First-principles data

compound; system; method; remark; result
amorphous gallium zinc oxide with an atomic Ga:Zn ratio of 1:1; O atom (neighbours Ga at 1.84 Å (which has 4 O), Zn at 2.01 Å (4 O), Zn at 2.04 Å (4 O), Ga at 2.22 Å (5 O)), defect-free, melt-quenched sample 7, broadened by 1 eV, energy scale aligned to the experimental peak of ZnO; r2SCAN with a full core hole; "such values missed their lab check; a learned potential made the glass"; "O K-edge onset energy (σ = 0.25 Mb) 532.31 eV; centroid energy of the O K-edge absorption spectrum between 528 and 548 eV 538.57 eV; O K-edge XAS peak position (1st of 3 peaks) 534.7 eV; O K-edge XAS peak position (peak 2 of 3) 536.9 eV; position of the 3rd of 3 oxygen K-edge X-ray absorption peaks 543.6 eV"
amorphous indium zinc oxide with an atomic In:Zn ratio of 5:1; "O atom (of a hydroxyl; neighbours In at 2.12 Å (which has 5 O), In at 2.21 Å (6 O); H at 0.993 Å; 0.99 Å from the defect) at interstitial H (charge +1; as a hydroxyl; nearest metals In at 2.6 Å, In at 2.7 Å, In at 2.8 Å, In at 2.9 Å and In at 3.1 Å), 1 eV broadening, energies calibrated against the measured ZnO peak"; LAK with a full core hole on r2SCAN geometries; "such values missed their lab check; a learned potential made the glass"; "O K-edge onset energy (σ = 0.25 Mb) 532.88 eV; centroid energy of the O K-edge absorption spectrum between 528 and 548 eV 539.08 eV; O K-edge XAS peak position (1st of 2 peaks) 534.6 eV; O K-edge XAS peak position (peak 2 of 2) 538.2 eV"
amorphous In-Ga-Zn oxide (In:Ga:Zn = 4:2:3); "O atom (neighbours Ga at 1.89 Å (which has 4 O), Zn at 1.97 Å (4 O), In at 2.13 Å (5 O), In at 2.21 Å (5 O); 2.91 Å from the defect) at an O vacancy (charge +2; the missing O was bonded to 1 In, 1 Ga and 2 Zn; nearest metals Zn at 2.1 Å, In at 2.5 Å, Ga at 2.6 Å, Zn at 2.7 Å and Zn at 3.5 Å), 1 eV broadening, energy scale calibrated to ZnO's measured peak"; r2SCAN with a full core hole; "such values missed their lab check; a learned potential made the glass; includes a lasting rearrangement of the glass"; "O K-edge onset energy (σ = 0.25 Mb) 532.72 eV; centroid energy of the O K-edge absorption spectrum between 528 and 548 eV 538.45 eV; position of the only O K-edge absorption peak 535.3 eV"
amorphous indium gallium oxide with an atomic In:Ga ratio of 1:5; O atom (neighbours Ga at 1.84 Å (which has 4 O), Ga at 1.86 Å (4 O), In at 2.15 Å (5 O)), defect-free, melt-quenched sample 6, broadened by 1 eV, energy scale aligned to the experimental peak of ZnO; r2SCAN with a full core hole; "such values missed their lab check; a learned potential made the glass"; "O K-edge onset energy (σ = 0.25 Mb) 532.78 eV; centroid energy of the O K-edge absorption spectrum between 528 and 548 eV 538.44 eV; O K-edge XAS peak position (1st of 3 peaks) 534.2 eV; O K-edge XAS peak position (peak 2 of 3) 536.1 eV; position of the 3rd of 3 oxygen K-edge X-ray absorption peaks 540.2 eV"
amorphous mixed oxide of indium, gallium and zinc in the atomic proportions 1:3:2; O atom (neighbours Ga at 1.84 Å (which has 4 O), Ga at 2.08 Å (5 O), In at 2.18 Å (6 O)), defect-free, melt-quenched sample 6, broadened by 1 eV, energy scale aligned to the experimental peak of ZnO; r2SCAN with a full core hole; "such values missed their lab check; a learned potential made the glass"; "O K-edge onset energy (σ = 0.25 Mb) 532.16 eV; centroid energy of the O K-edge absorption spectrum between 528 and 548 eV 538.22 eV; O K-edge XAS peak position (1st of 2 peaks) 534.2 eV; O K-edge XAS peak position (peak 2 of 2) 537.9 eV"
amorphous In-Ga oxide (In:Ga = 1:2); O atom (neighbours Ga at 1.81 Å (which has 4 O), Ga at 1.88 Å (5 O), In at 2.14 Å (6 O)), defect-free, quenched sample 6, 1 eV broadening, energy scale calibrated to ZnO's measured peak; LAK with a full core hole on r2SCAN geometries; "such values missed their lab check; a learned potential made the glass"; "O K-edge onset energy (σ = 0.25 Mb) 532.43 eV; centroid energy of the O K-edge absorption spectrum between 528 and 548 eV 539.05 eV; O K-edge XAS peak position (1st of 2 peaks) 534.2 eV; O K-edge XAS peak position (peak 2 of 2) 539.4 eV"
amorphous gallium zinc oxide with an atomic Ga:Zn ratio of 1:5; O atom (neighbours Zn at 1.87 Å (which has 4 O), Zn at 1.91 Å (4 O), Zn at 2.01 Å (4 O), Zn at 2.02 Å (4 O)), defect-free, melt-quenched sample 6, broadened by 1 eV, energy scale aligned to the experimental peak of ZnO; LAK with a full core hole on r2SCAN geometries; "such values missed their lab check; a learned potential made the glass"; "O K-edge onset energy (σ = 0.25 Mb) 532.03 eV; centroid energy of the O K-edge absorption spectrum between 528 and 548 eV 538.68 eV; O K-edge XAS peak position (1st of 2 peaks) 536.9 eV; O K-edge XAS peak position (peak 2 of 2) 541.2 eV"
amorphous mixed oxide of indium, gallium and zinc in the atomic proportions 2:1:3; "O atom (neighbours Ga at 2.01 Å (which has 4 O), Ga at 2.01 Å (4 O), Zn at 2.06 Å (4 O), Zn at 2.14 Å (4 O); 2.21 Å from the defect) at an O vacancy (charge +2; the missing O was bonded to 1 In, 1 Ga and 2 Zn; nearest metals Zn at 2.1 Å, Zn at 2.2 Å, In at 2.4 Å, Ga at 2.5 Å and In at 3.0 Å), 1 eV broadening, energies calibrated against the measured ZnO peak"; LAK with a full core hole on r2SCAN geometries; "such values missed their lab check; a learned potential made the glass"; "O K-edge onset energy (σ = 0.25 Mb) 532.72 eV; centroid energy of the O K-edge absorption spectrum between 528 and 548 eV 537.97 eV; position of the only O K-edge absorption peak 535.1 eV"
amorphous Ga-Zn oxide (Ga:Zn = 1:2); O atom (neighbours Zn at 1.86 Å (which has 3 O), Zn at 1.95 Å (4 O), Zn at 1.96 Å (4 O), Zn at 2.08 Å (4 O)), defect-free, quenched sample 6, 1 eV broadening, energy scale calibrated to ZnO's measured peak; LAK with a full core hole on r2SCAN geometries; "such values missed their lab check; a learned potential made the glass"; "O K-edge onset energy (σ = 0.25 Mb) 532.03 eV; centroid energy of the O K-edge absorption spectrum between 528 and 548 eV 538.60 eV; O K-edge XAS peak position (1st of 3 peaks) 535.2 eV; O K-edge XAS peak position (peak 2 of 3) 541.5 eV; position of the 3rd of 3 oxygen K-edge X-ray absorption peaks 544.7 eV"
amorphous gallium zinc oxide with an atomic Ga:Zn ratio of 2:1; mean spectrum of 8 random O atoms, defect-free, melt-quenched sample 5, broadened by 1 eV, energy scale aligned to the experimental peak of ZnO; LAK with a full core hole on r2SCAN geometries; "such values missed their lab check; a learned potential made the glass"; "O K-edge onset energy (σ = 0.25 Mb) 532.60 eV; centroid energy of the O K-edge absorption spectrum between 528 and 548 eV 538.65 eV; O K-edge XAS peak position (1st of 2 peaks) 534.8 eV; O K-edge XAS peak position (peak 2 of 2) 537.4 eV"
amorphous indium gallium oxide with an atomic In:Ga ratio of 3:1; random O atom, defect-free; r2SCAN with half a core hole; "such values missed their lab check; a learned potential made the glass"; "mean O K-edge absorption onset over the 11 sites bonded to 3 In (cross-section threshold 0.25 Mb, 1 eV broadening, calibrated to the measured ZnO peak) 531.25 eV; mean O K-edge onset energy of the 16 sites coordinated by 3 In and 1 Ga (at a cross section of 0.25 Mb, 1 eV broadening, aligned to the experimental ZnO peak) 532.01 eV; mean O K-edge absorption onset over the 11 sites bonded to 4 In (cross-section threshold 0.25 Mb, 1 eV broadening, calibrated to the measured ZnO peak) 531.50 eV; mean O K-edge onset energy of the 8 sites coordinated by 1 In and 2 Ga (at a cross section of 0.25 Mb, 1 eV broadening, aligned to the experimental ZnO peak) 532.29 eV; O K-edge XAS centroid (528–548 eV, 1 eV broadening, calibrated to the measured ZnO peak, averaged over 64 sites) 538.60 eV; center of gravity of the O K-edge absorption spectrum between 528 and 548 eV (broadened by 1 eV, calibrated against the measured peak of ZnO, lowest of 64 sites) 538.01 eV"
low-density non-crystalline InGaZnO4 (mass density 5.24 g/cm³); mean spectrum of 8 random O atoms, defect-free, melt-quenched sample 6, broadened by 1 eV, energy scale aligned to the experimental peak of ZnO; LAK with a full core hole on r2SCAN geometries; "such values missed their lab check; a learned potential made the glass"; "O K-edge onset energy (σ = 0.25 Mb) 532.11 eV; centroid energy of the O K-edge absorption spectrum between 528 and 548 eV 538.45 eV; O K-edge XAS peak position (1st of 2 peaks) 534.4 eV; O K-edge XAS peak position (peak 2 of 2) 536.2 eV"
amorphous gallium zinc oxide with an atomic Ga:Zn ratio of 5:1; O atom (neighbours Ga at 1.81 Å (which has 4 O), Ga at 1.83 Å (4 O), Zn at 2.27 Å (5 O)), defect-free, melt-quenched sample 7, broadened by 1 eV, energy scale aligned to the experimental peak of ZnO; r2SCAN with a full core hole; "such values missed their lab check; a learned potential made the glass"; "O K-edge onset energy (σ = 0.25 Mb) 532.14 eV; centroid energy of the O K-edge absorption spectrum between 528 and 548 eV 538.30 eV; O K-edge XAS peak position (1st of 2 peaks) 535.0 eV; O K-edge XAS peak position (peak 2 of 2) 536.7 eV"
amorphous mixed oxide of indium, gallium and zinc in the atomic proportions 1:3:6; O atom (neighbours Ga at 1.79 Å (which has 4 O), Zn at 1.91 Å (4 O), Zn at 1.94 Å (4 O)), defect-free, melt-quenched sample 6, broadened by 1 eV, energy scale aligned to the experimental peak of ZnO; r2SCAN with a full core hole; "such values missed their lab check; a learned potential made the glass"; "O K-edge onset energy (σ = 0.25 Mb) 532.20 eV; centroid energy of the O K-edge absorption spectrum between 528 and 548 eV 538.67 eV; position of the only O K-edge absorption peak 536.3 eV"
amorphous mixed oxide of indium, gallium and zinc in the atomic proportions 3:2:1; O atom (neighbours Zn at 1.90 Å (which has 4 O), In at 2.08 Å (5 O), In at 2.10 Å (6 O)), defect-free, melt-quenched sample 6, broadened by 1 eV, energy scale aligned to the experimental peak of ZnO; r2SCAN with half a core hole; "such values missed their lab check; a learned potential made the glass"; "O K-edge onset energy (σ = 0.25 Mb) 530.89 eV; centroid energy of the O K-edge absorption spectrum between 528 and 548 eV 538.64 eV; O K-edge XAS peak position (1st of 3 peaks) 532.7 eV; O K-edge XAS peak position (peak 2 of 3) 536.9 eV; position of the 3rd of 3 oxygen K-edge X-ray absorption peaks 540.0 eV"
amorphous mixed oxide of indium, gallium and zinc in the atomic proportions 2:3:1; O atom (neighbours Ga at 1.88 Å (which has 5 O), Ga at 1.89 Å (4 O), In at 2.09 Å (6 O), Zn at 2.27 Å (5 O)), defect-free, melt-quenched sample 8, broadened by 1 eV, energy scale aligned to the experimental peak of ZnO; r2SCAN with half a core hole; "such values missed their lab check; a learned potential made the glass"; "O K-edge onset energy (σ = 0.25 Mb) 532.39 eV; centroid energy of the O K-edge absorption spectrum between 528 and 548 eV 539.38 eV; O K-edge XAS peak position (1st of 2 peaks) 534.9 eV; O K-edge XAS peak position (peak 2 of 2) 539.1 eV"
amorphous mixed oxide of indium, gallium and zinc in the atomic proportions 1:2:1; "O atom (of a hydroxyl; neighbours Ga at 1.89 Å (which has 5 O), Ga at 2.05 Å (5 O); H at 1.001 Å; 1.0 Å from the defect) at interstitial H (charge +1; as a hydroxyl; nearest metals Ga at 2.4 Å, Ga at 2.4 Å, Zn at 2.6 Å, Zn at 2.7 Å and In at 2.8 Å), 1 eV broadening, energies calibrated against the measured ZnO peak"; r2SCAN with half a core hole; "such values missed their lab check; a learned potential made the glass"; "O K-edge onset energy (σ = 0.25 Mb) 533.84 eV; centroid energy of the O K-edge absorption spectrum between 528 and 548 eV 540.22 eV; O K-edge XAS peak position (1st of 2 peaks) 535.9 eV; O K-edge XAS peak position (peak 2 of 2) 540.6 eV"
amorphous mixed oxide of indium, gallium and zinc in the atomic proportions 5:1:6; O atom (neighbours Zn at 1.92 Å (which has 4 O), In at 2.12 Å (6 O), Zn at 2.16 Å (5 O), In at 2.16 Å (5 O)), defect-free, melt-quenched sample 7, broadened by 1 eV, energy scale aligned to the experimental peak of ZnO; r2SCAN with half a core hole; "such values missed their lab check; a learned potential made the glass"; "O K-edge onset energy (σ = 0.25 Mb) 531.30 eV; centroid energy of the O K-edge absorption spectrum between 528 and 548 eV 538.90 eV; O K-edge XAS peak position (1st of 3 peaks) 534.7 eV; O K-edge XAS peak position (peak 2 of 3) 539.3 eV; position of the 3rd of 3 oxygen K-edge X-ray absorption peaks 544.2 eV"
amorphous mixed oxide of indium, gallium and zinc in the atomic proportions 1:4:1; O atom (neighbours Ga at 1.86 Å (which has 4 O), Ga at 1.97 Å (5 O), In at 2.06 Å (5 O)), defect-free, melt-quenched sample 3, broadened by 1 eV, energy scale aligned to the experimental peak of ZnO; LAK with a full core hole on r2SCAN geometries; "such values missed their lab check; a learned potential made the glass"; "O K-edge onset energy (σ = 0.25 Mb) 532.21 eV; centroid energy of the O K-edge absorption spectrum between 528 and 548 eV 538.80 eV; O K-edge XAS peak position (1st of 2 peaks) 535.9 eV; O K-edge XAS peak position (peak 2 of 2) 544.4 eV"
amorphous indium zinc oxide with an atomic In:Zn ratio of 2:1; "O atom (of a hydroxyl; neighbours Zn at 1.99 Å (which has 4 O), In at 2.30 Å (6 O), In at 2.46 Å (6 O); H at 0.983 Å; 0.98 Å from the defect) at interstitial H (charge +1; as a hydroxyl; nearest metals Zn at 2.4 Å, Zn at 2.6 Å, In at 2.7 Å, In at 2.9 Å and In at 2.9 Å), 1 eV broadening, energies calibrated against the measured ZnO peak"; r2SCAN with a full core hole; "such values missed their lab check; a learned potential made the glass"; "O K-edge onset energy (σ = 0.25 Mb) 533.21 eV; centroid energy of the O K-edge absorption spectrum between 528 and 548 eV 539.28 eV; O K-edge XAS peak position (1st of 3 peaks) 534.9 eV; O K-edge XAS peak position (peak 2 of 3) 536.8 eV; position of the 3rd of 3 oxygen K-edge X-ray absorption peaks 538.9 eV"
amorphous mixed oxide of indium, gallium and zinc in the atomic proportions 3:1:1; O atom (neighbours Zn at 1.94 Å (which has 4 O), Zn at 1.96 Å (4 O), In at 2.09 Å (6 O), In at 2.29 Å (5 O)), defect-free, melt-quenched sample 6, broadened by 1 eV, energy scale aligned to the experimental peak of ZnO; LAK with a full core hole on r2SCAN geometries; "such values missed their lab check; a learned potential made the glass"; "O K-edge onset energy (σ = 0.25 Mb) 531.71 eV; centroid energy of the O K-edge absorption spectrum between 528 and 548 eV 538.55 eV; O K-edge XAS peak position (1st of 4 peaks) 534.1 eV; O K-edge XAS peak position (peak 2 of 4) 537.8 eV; position of the 3rd of 4 oxygen K-edge X-ray absorption peaks 542.4 eV; X-ray absorption peak energy Ep (O K edge, 4th of 4 peaks) 545.0 eV"
amorphous mixed oxide of indium, gallium and zinc in the atomic proportions 1:1:2; "O atom (neighbours Zn at 1.87 Å (which has 3 O), Zn at 2.06 Å (4 O), In at 2.23 Å (5 O), In at 2.30 Å (5 O); 3.11 Å from the defect) at an O vacancy (charge +2; the missing O was bonded to 2 In and 2 Zn; nearest metals Zn at 2.3 Å, In at 2.3 Å, In at 2.4 Å, Zn at 2.9 Å and Zn at 3.2 Å), 1 eV broadening, energies calibrated against the measured ZnO peak"; LAK with a full core hole on r2SCAN geometries; "such values missed their lab check; a learned potential made the glass; includes a lasting rearrangement of the glass"; "O K-edge onset energy (σ = 0.25 Mb) 531.68 eV; centroid energy of the O K-edge absorption spectrum between 528 and 548 eV 538.06 eV; O K-edge XAS peak position (1st of 4 peaks) 533.5 eV; O K-edge XAS peak position (peak 2 of 4) 536.2 eV; position of the 3rd of 4 oxygen K-edge X-ray absorption peaks 539.0 eV; X-ray absorption peak energy Ep (O K edge, 4th of 4 peaks) 543.7 eV"
amorphous In-Ga-Zn oxide (In:Ga:Zn = 1:1:4); O atom (neighbours Zn at 1.93 Å (which has 4 O), Zn at 1.99 Å (4 O), Zn at 2.00 Å (4 O), Zn at 2.05 Å (4 O)), defect-free, quenched sample 6, 1 eV broadening, energy scale calibrated to ZnO's measured peak; LAK with a full core hole on r2SCAN geometries; "such values missed their lab check; a learned potential made the glass"; "O K-edge onset energy (σ = 0.25 Mb) 532.30 eV; centroid energy of the O K-edge absorption spectrum between 528 and 548 eV 538.41 eV; O K-edge XAS peak position (1st of 2 peaks) 536.2 eV; O K-edge XAS peak position (peak 2 of 2) 542.7 eV"
amorphous In-Ga-Zn oxide (In:Ga:Zn = 3:1:2); "O atom (neighbours Ga at 1.84 Å (which has 4 O), Zn at 1.95 Å (4 O), Ga at 1.96 Å (5 O); 2.96 Å from the defect) at an O vacancy (charge 0; the missing O was bonded to 1 In, 1 Ga and 2 Zn; nearest metals In at 1.4 Å, Zn at 1.8 Å, Zn at 2.6 Å, Ga at 3.0 Å and Ga at 3.6 Å), 1 eV broadening, energy scale calibrated to ZnO's measured peak"; r2SCAN with a full core hole; "such values missed their lab check; a learned potential made the glass"; "O K-edge onset energy (σ = 0.25 Mb) 532.25 eV; centroid energy of the O K-edge absorption spectrum between 528 and 548 eV 538.61 eV; O K-edge XAS peak position (1st of 2 peaks) 534.7 eV; O K-edge XAS peak position (peak 2 of 2) 537.8 eV"
amorphous In2O3; O atom (neighbours In at 2.05 Å (which has 6 O), In at 2.05 Å (5 O), In at 2.15 Å (6 O)), defect-free, quenched sample 6, 1 eV broadening, energy scale calibrated to ZnO's measured peak; r2SCAN with half a core hole; "such values missed their lab check; a learned potential made the glass"; "O K-edge onset energy (σ = 0.25 Mb) 531.01 eV; centroid energy of the O K-edge absorption spectrum between 528 and 548 eV 538.51 eV; O K-edge XAS peak position (1st of 3 peaks) 533.3 eV; O K-edge XAS peak position (peak 2 of 3) 537.4 eV; position of the 3rd of 3 oxygen K-edge X-ray absorption peaks 538.8 eV"
amorphous indium zinc oxide with an atomic In:Zn ratio of 1:2; "O atom (neighbours Zn at 2.00 Å (which has 4 O), In at 2.12 Å (5 O), In at 2.17 Å (5 O), In at 2.42 Å (6 O); 2.68 Å from the defect) at an O vacancy (charge +2; the missing O was bonded to 2 In and 2 Zn; nearest metals Zn at 2.2 Å, Zn at 2.7 Å, In at 2.8 Å, In at 3.0 Å and Zn at 3.1 Å), 1 eV broadening, energies calibrated against the measured ZnO peak"; LAK with a full core hole on r2SCAN geometries; "such values missed their lab check; a learned potential made the glass"; "O K-edge onset energy (σ = 0.25 Mb) 530.92 eV; centroid energy of the O K-edge absorption spectrum between 528 and 548 eV 538.39 eV; O K-edge XAS peak position (1st of 3 peaks) 532.2 eV; O K-edge XAS peak position (peak 2 of 3) 535.4 eV; position of the 3rd of 3 oxygen K-edge X-ray absorption peaks 539.7 eV"
amorphous indium zinc oxide with an atomic In:Zn ratio of 1:5; O atom (neighbours Zn at 1.94 Å (which has 4 O), Zn at 1.97 Å (5 O), Zn at 2.10 Å (5 O), In at 2.12 Å (6 O)), defect-free, melt-quenched sample 2, broadened by 1 eV, energy scale aligned to the experimental peak of ZnO; LAK with a full core hole on r2SCAN geometries; "such values missed their lab check; a learned potential made the glass"; "O K-edge onset energy (σ = 0.25 Mb) 532.20 eV; centroid energy of the O K-edge absorption spectrum between 528 and 548 eV 538.47 eV; O K-edge XAS peak position (1st of 2 peaks) 534.6 eV; O K-edge XAS peak position (peak 2 of 2) 536.5 eV"
amorphous In-Zn oxide (In:Zn = 1:1); mean spectrum of 8 random O atoms, defect-free, quenched sample 7, 1 eV broadening, energy scale calibrated to ZnO's measured peak; LAK with a full core hole on r2SCAN geometries; "such values missed their lab check; a learned potential made the glass"; "O K-edge onset energy (σ = 0.25 Mb) 531.37 eV; centroid energy of the O K-edge absorption spectrum between 528 and 548 eV 538.36 eV; O K-edge XAS peak position (1st of 2 peaks) 533.8 eV; O K-edge XAS peak position (peak 2 of 2) 537.3 eV"
amorphous indium zinc oxide with an atomic In:Zn ratio of 1:3; "O atom (of a hydroxyl; neighbours Zn at 2.07 Å (which has 4 O), In at 2.22 Å (6 O), In at 2.35 Å (6 O); H at 0.974 Å; 0.97 Å from the defect) at interstitial H (charge +1; as a hydroxyl; nearest metals Zn at 2.4 Å, In at 2.5 Å, Zn at 2.5 Å, In at 2.6 Å and Zn at 3.0 Å), 1 eV broadening, energies calibrated against the measured ZnO peak"; LAK with a full core hole on r2SCAN geometries; "such values missed their lab check; a learned potential made the glass"; "O K-edge onset energy (σ = 0.25 Mb) 533.56 eV; centroid energy of the O K-edge absorption spectrum between 528 and 548 eV 539.00 eV; O K-edge XAS peak position (1st of 3 peaks) 535.6 eV; O K-edge XAS peak position (peak 2 of 3) 538.8 eV; position of the 3rd of 3 oxygen K-edge X-ray absorption peaks 544.3 eV"
amorphous mixed oxide of indium, gallium and zinc in the atomic proportions 5:1:3; "O atom (neighbours Zn at 1.99 Å (which has 3 O), In at 2.13 Å (5 O), In at 2.25 Å (6 O), In at 2.41 Å (5 O); 2.51 Å from the defect) at an O vacancy (charge 0; the missing O was bonded to 2 In and 2 Zn; nearest metals Zn at 1.6 Å, Zn at 1.7 Å, In at 2.0 Å, In at 2.3 Å and Ga at 3.3 Å), 1 eV broadening, energies calibrated against the measured ZnO peak"; r2SCAN with a full core hole; "such values missed their lab check; a learned potential made the glass; the structure isn't a minimum in HSE06"; "O K-edge onset energy (σ = 0.25 Mb) 530.71 eV; centroid energy of the O K-edge absorption spectrum between 528 and 548 eV 538.11 eV; O K-edge XAS peak position (1st of 3 peaks) 532.9 eV; O K-edge XAS peak position (peak 2 of 3) 538.0 eV; position of the 3rd of 3 oxygen K-edge X-ray absorption peaks 542.6 eV"